Computed values

gas-phase electron-impact dissociative ionization BeO + e⁻ → Be⁺ + O + 2e⁻
functional: ωB97M-V//ωB97X-D3(BJ)
remark: not checked against measurements
thermochemical threshold at 0 K: 13.51 eV

gas-phase ion-pair formation e⁻ + AsH(NHMe)2 → As(NHMe)2⁺ + H⁻ + e⁻
functional: ωB97M-V//ωB97X-D3(BJ)
remark: not checked against measurements
thermochemical threshold at 0 K: 8.03 eV

e + RuBr2(CO)2 → CO + RuBr2(CO)+ + 2e (dissociative ionization, gas phase)
functional: CCSD(T)//ωB97X-D3(BJ)
remark: not checked against measurements; a ground state's spin is unsure
thermochemical threshold at 0 K: 10.68 eV

the gas-phase dissociative ionization e⁻ + Se(SiH3)Cl → SeCl⁺ + SiH3 + 2 e⁻
functional: PBE0-D3(BJ)//ωB97X-D3(BJ)
remark: not checked against measurements
thermochemical threshold at 0 K: 12.21 eV

the gas-phase dissociative ionization e⁻ + AlMe(NMe3) → AlMe⁺ + NMe3 + 2 e⁻
functional: PBE0-D3(BJ)//ωB97X-D3(BJ)
remark: not checked against measurements
thermochemical threshold at 0 K: 8.23 eV

gas-phase dissociative electron attachment e⁻ + GaMe2Ph → GaMePh + CH3⁻
functional: ωB97M-V//ωB97X-D3(BJ)
remark: not checked against measurements
thermochemical threshold at 0 K: 3.24 eV

Ga(AsH3)⁻ + H dissociation channel of electron attachment to an isolated GaH(AsH3) molecule
functional: PBE0-D3(BJ)//ωB97X-D3(BJ)
remark: not checked against measurements
thermochemical threshold at 0 K: 2.19 eV

gas-phase dissociative ionization e⁻ + CuCp(N2) → CuCp⁺ + N2 + 2 e⁻
functional: r²SCAN-D4//ωB97X-D3(BJ)
remark: not checked against measurements
thermochemical threshold at 0 K: 8.95 eV

the gas-phase dissociative electron attachment e⁻ + SnMe3(OH) → SnMe2(OH)⁻ + CH3
functional: PBE0-D3(BJ)//ωB97X-D3(BJ)
remark: not checked against measurements
thermochemical threshold at 0 K: 1.07 eV

the gas-phase dissociative ionization e⁻ + Si(NEt2) → Si⁺ + NEt2 + 2 e⁻
functional: B2GP-PLYP-D3(BJ)//ωB97X-D3(BJ)
remark: not checked against measurements
thermochemical threshold at 0 K: 11.89 eV

electron-induced ion-pair dissociation of gaseous RhBr(CO)2 into CO⁺ and RhBr(CO)⁻
functional: CCSD(T)//ωB97X-D3(BJ)
remark: not checked against measurements
thermochemical threshold at 0 K: 12.95 eV

gas-phase ion-pair formation e⁻ + TiMe3 → TiMe2⁺ + CH3⁻ + e⁻
functional: CCSD(T)//ωB97X-D3(BJ)
remark: not checked against measurements
thermochemical threshold at 0 K: 9.54 eV

reaction ZnHCl(g) + e⁻ → ZnCl⁺(g) + H(g) + 2e⁻
functional: B2GP-PLYP-D3(BJ)//ωB97X-D3(BJ)
remark: not checked against measurements
thermochemical threshold at 0 K: 12.20 eV

dissociation of an isolated CoS2 molecule into CoS and S⁻ upon capture of a free electron
functional: r²SCAN-D4//ωB97X-D3(BJ)
remark: not checked against measurements; a ground state's spin is unsure
thermochemical threshold at 0 K: 0.73 eV

gas-phase dissociative electron attachment e⁻ + SiMe2(NCO) → SiMe(NCO) + CH3⁻
functional: CCSD(T)//ωB97X-D3(BJ)
remark: not checked against measurements
thermochemical threshold at 0 K: 2.32 eV

gas-phase dissociative ionization e⁻ + Ta(NMe2)4 → Ta(NMe2)3⁺ + NMe2 + 2 e⁻
functional: ωB97M-V//ωB97X-D3(BJ)
remark: not checked against measurements
thermochemical threshold at 0 K: 8.61 eV

gas-phase ion-pair formation e⁻ + n-C3F7OCF=CF2 → n-C3F7⁺ + CF2CFO⁻ + e⁻, parent molecule: perfluoro(propyl vinyl ether)
functional: ωB97M-V//ωB97X-D3(BJ)
remark: not checked against measurements
thermochemical threshold at 0 K: 9.19 eV

gas-phase ion-pair dissociation e⁻ + VO(NH2)3 → V(NH2)3⁺ + O⁻ + e⁻
functional: CCSD(T)//ωB97X-D3(BJ)
remark: not checked against measurements; some of this molecule's thresholds have a large triples correction
thermochemical threshold at 0 K: 12.12 eV

the gas-phase dissociative electron attachment e⁻ + WCpH → WH⁻ + Cp
functional: r²SCAN-D4//ωB97X-D3(BJ)
remark: not checked against measurements
thermochemical threshold at 0 K: 3.12 eV

gas-phase dissociative electron attachment e⁻ + Zn(NMe2) → Zn + NMe2⁻
functional: PBE0-D3(BJ)//ωB97X-D3(BJ)
remark: not checked against measurements
thermochemical threshold at 0 K: -0.03 eV

the gas-phase dissociative electron attachment e⁻ + GeCl2(OEt) → GeCl(OEt) + Cl⁻
functional: B2GP-PLYP-D3(BJ)//ωB97X-D3(BJ)
remark: not checked against measurements
thermochemical threshold at 0 K: -1.70 eV

electron-impact polar dissociation of IrF gas to F⁻ + Ir⁺
functional: PBE0-D3(BJ)//ωB97X-D3(BJ)
remark: not checked against measurements; includes a large, rough spin-orbit shift; a ground state's spin is unsure
thermochemical threshold at 0 K: 9.58 eV

gas-phase dissociative electron attachment e⁻ + IrCp(CO)(PMe3) → Ir(CO)(PMe3)⁻ + Cp
functional: B2GP-PLYP-D3(BJ)//ωB97X-D3(BJ)
remark: not checked against measurements
thermochemical threshold at 0 K: 3.05 eV

BiCl⁻ + Cl dissociation channel of electron attachment to an isolated BiCl2 molecule
functional: ωB97M-V//ωB97X-D3(BJ)
remark: not checked against measurements
thermochemical threshold at 0 K: 1.03 eV